First-principles data

Formula & Space group & System & Method & Atomic volume [Å³ per atom] \\
\hline
rhombohedral AlP & R-3m & at 12 GPa & GFN1-xTB (tight binding) & 19.6 \\